crystal & space group & system & theory & local magnetic moment on La in the transition state [μ_B] & V$_{rel}$ (saddle point) [Å³] & shortest La-Hf interatomic distance at the saddle point [angstrom] \\
\hline
Hf & P63/mmc & La migration by the vacancy mechanism, on Hf's site, paired with a vacancy of Hf & r2SCAN meta-GGA & 0.01 & 0.6 & 3.11 \\